low-density amorphous InGaZnO4 (5.53 g/cm³), O atom (bonded to 2 In, 1 Ga and 1 Zn; 2.62 Å from the defect) at interstitial H (charge -1; as a hydroxyl; nearest metals Zn at 2.4 Å, Ga at 2.4 Å, Ga at 2.5 Å, Ga at 2.6 Å and In at 2.7 Å) by DFT-r2SCAN (remark: not checked against measurements; a learned potential made the glass; metals trap two of the electrons, and in HSE06 such forms are almost never as stable as charge +1; includes a lasting rearrangement of the glass; without the cell's charged background, about 0.2 eV higher per unit of positive charge; with the core hole its sign may differ) => initial-state O 1s core-level binding energy shift relative to the O average in the defect-free film 0.77 eV, initial-state O 1s core-level binding energy shift relative to the same atom in the defect-free structure -0.09 eV